Calculations on tetragonal RuIrO4 (P-42_1m) ((110) in-plane biaxial strain of -1.5%) with DFT (PBEsol) yield a mean density of states in a window of roughly ±0.4 eV centred on EF of 0.478 states/eV per atom, an E(ε) − E(0) of 11.59 meV/atom and an average in-plane stress (tensile positive) of -11.76 GPa.

With DFT (PBEsol), we obtain for orthorhombic Na4Cr4PAs3 (Pmm2) (+1.6% uniaxial deformation along [001]) a mean density of states in a window of roughly ±0.4 eV centred on EF of 0.545 states/eV per atom, a spin polarisation in the vicinity of the Fermi level of -10.20 %, a maximum spin magnetic moment on a single atom of 2.042 μB, an E(ε) − E(0) of 0.896 meV/atom and a uniaxial normal stress (compression negative) of 0.795 GPa.

Calculations on orthorhombic HfTi3Si8 (C222) (ε_biax = +2% in the (001) plane, all other strains zero) with DFT-LDA yield a mean density of states in a window of roughly ±0.4 eV centred on EF of 0.360 states/eV per atom, an E(ε) − E(0) of 13.04 meV/atom and an average in-plane stress (tensile positive) of 7.443 GPa.

Calculations on trigonal Ta3Si3C4Ge2 (P3m1) (P = 20 GPa) with DFT (PBE) yield a mean density of states in a window of roughly ±0.4 eV centred on EF of 0.369 states/eV per atom.

Calculations on zeta-FeZn13 with LDA (VWN) yield a mean density of states in a window of roughly ±0.4 eV centred on EF of 0.301 states/eV per atom.

Calculations on hexagonal W3VS8 (P-6m2) with DFT (r2SCAN) yield a mean density of states in a window of roughly ±0.4 eV centred on EF of 0.097 states/eV per atom, a spin polarisation in the vicinity of the Fermi level of -38.81 % and a maximum spin magnetic moment on a single atom of 0.900 μB.

With PBE+D3(BJ), we obtain for tetragonal Te (tellurium) (P4/mmm) a mean density of states in a window of roughly ±0.4 eV centred on EF of 0.586 states/eV per atom and an energy difference ΔE with respect to the P3121 phase of 23.71 meV/atom.

Calculations on orthorhombic VTa2NbO8 (Pmmm) with DFT-LDA yield a mean density of states in a window of roughly ±0.4 eV centred on EF of 0.511 states/eV per atom, a spin polarisation in the vicinity of the Fermi level of 37.42 % and a maximum spin magnetic moment on a single atom of 1.733 μB.

Calculations on orthorhombic RuCoNi2Si8 (Cmmm) (P = 12 GPa) with revPBE yield a mean density of states in a window of roughly ±0.4 eV centred on EF of 0.242 states/eV per atom.

Calculations on hexagonal WAl5 (P6_322) with TPSS yield a mean density of states in a window of roughly ±0.4 eV centred on EF of 0.172 states/eV per atom.

With LAK, we obtain for Fe (I4/mmm) a mean density of states in a window of roughly ±0.4 eV centred on EF of 1.060 states/eV per atom and a maximum spin magnetic moment on a single atom of 2.581 μB. In the lab, Fe (γ (fcc), Fm-3m) shows an ordered moment of 0.7 μB (for Fe, approximate, metastable γ-Fe at low temperature).

Calculations on orthorhombic SrCa3Si8 (C222) with DFT (r2SCAN) (remark: doubtful) yield a mean density of states in a window of roughly ±0.4 eV centred on EF of 0.256 states/eV per atom.

Calculations on monoclinic HfRuN (Pm) (at the lattice parameters of HfZrN) with DFT (PBEsol) (remark: doubtful: a control may not isolate what it is meant to, or may not be quite as described) yield a mean density of states in a window of roughly ±0.4 eV centred on EF of 0.580 states/eV per atom.

With DFT (PBEsol), we obtain for orthorhombic SnW2SiO8 (Imm2) a mean density of states in a window of roughly ±0.4 eV centred on EF of 0.438 states/eV per atom.

Calculations on trigonal Ag5CuSn6 (P-3m1) with MS2 yield a mean density of states in a window of roughly ±0.4 eV centred on EF of 0.341 states/eV per atom.

Calculations on monoclinic W2TiVO8 (Cm) with revTPSS yield a mean density of states in a window of roughly ±0.4 eV centred on EF of 0.293 states/eV per atom.

Calculations on monoclinic PbSn2 (P2) with PBE+D3 (remark: doubtful) yield a mean density of states in a window of roughly ±0.4 eV centred on EF of 0.492 states/eV per atom.

With PW91, we obtain for trigonal CoMn (P-3m1) (remark: doubtful) a mean density of states in a window of roughly ±0.4 eV centred on EF of 1.478 states/eV per atom, a spin polarisation in the vicinity of the Fermi level of 2.15 % and a maximum spin magnetic moment on a single atom of 0.622 μB.

With GFN1-xTB (tight binding), we obtain for CaTi2O4 (Cmcm) a mean density of states in a window of roughly ±0.4 eV centred on EF of 0.729 states/eV per atom.

With PBE+D3(BJ), we obtain for hexagonal HfMo3S8 (P-6m2) (at the lattice parameters of TiMo3S8) a mean density of states in a window of roughly ±0.4 eV centred on EF of 0.113 states/eV per atom.

With DFT (PBE), we obtain for orthorhombic ZrSiGe2S8 (Immm) a mean density of states in a window of roughly ±0.4 eV centred on EF of 0.282 states/eV per atom.

With DFT (PBE), we obtain for tetragonal Ba2SbVO6 (P4/mmm) (alternating spin-up and spin-down (001) planes) (remark: doubtful: the average over energy may be far from the value at the Fermi level itself, and can even change the other way) a mean density of states in a window of roughly ±0.4 eV centred on EF of 0.291 states/eV per atom.

With GFN1-xTB (tight binding), we obtain for orthorhombic TaNbW2S8 (Cmmm) a mean density of states in a window of roughly ±0.4 eV centred on EF of 0.642 states/eV per atom.

Calculations on zinc-blende chromium antimonide with MS2 yield a mean density of states in a window of roughly ±0.4 eV centred on EF of 0.461 states/eV per atom, a spin polarisation in the vicinity of the Fermi level of 99.25 % and a maximum spin magnetic moment on a single atom of 3.518 μB. Measurements on CrSb (NiAs type, P63/mmc) find an ordered moment of 2.8 μB (for Cr, neutron diffraction).

With rev-vdW-DF2, we obtain for HfZr2SnTe8 (Cm) a mean density of states in a window of roughly ±0.4 eV centred on EF of 0.373 states/eV per atom.

With DFT (PBEsol), we obtain for monoclinic HfZr5N6 (Cm) (ε_biax = -2.4% in the (001) plane, all other strains zero) a mean density of states in a window of roughly ±0.4 eV centred on EF of 0.239 states/eV per atom, an E(ε) − E(0) of 29.64 meV/atom and an average in-plane stress (tensile positive) of -17.65 GPa.

With AM05, we obtain for hexagonal MoP (molybdenum phosphide) (P6_3/mmc) a mean density of states in a window of roughly ±0.4 eV centred on EF of 0.437 states/eV per atom.

With r2SCAN+D3(BJ), we obtain for trigonal Bi3Sb3Se4S2 (P3m1) (P = 4.5 GPa) a mean density of states in a window of roughly ±0.4 eV centred on EF of 0.133 states/eV per atom.

With DFT (r2SCAN), we obtain for Sr3Ir2O7 (Ccce) (-1% uniaxial strain along [100]) (remark: doubtful) a mean density of states in a window of roughly ±0.4 eV centred on EF of 0.513 states/eV per atom.

With PBE+D3(BJ), we obtain for Hf4SSe6Te (P3m1) (-1.5% uniaxial strain along [1-100]) a mean density of states in a window of roughly ±0.4 eV centred on EF of 0.148 states/eV per atom, an E(ε) − E(0) of 1.819 meV/atom and a uniaxial normal stress (compression negative) of -1.632 GPa.

With DFT (PBE), we obtain for orthorhombic HfReS2Te2 (Imm2) ((001) in-plane biaxial strain of +1%) a mean density of states in a window of roughly ±0.4 eV centred on EF of 0.480 states/eV per atom, an E(ε) − E(0) of 1.329 meV/atom and an average in-plane stress (tensile positive) of 0.749 GPa.

Calculations on monoclinic W3Mo2Si10 (C2/m) with DFT (PBE) yield a mean density of states in a window of roughly ±0.4 eV centred on EF of 0.126 states/eV per atom.